Simulation summary

4H-SiC, start: r²SCAN, carriers: electrons by G0W0 from r2SCAN, with spin-orbit coupling where it matters, averaged at 300 K, over all directions => mean G₀W₀ electron effective mass 0.35 m_e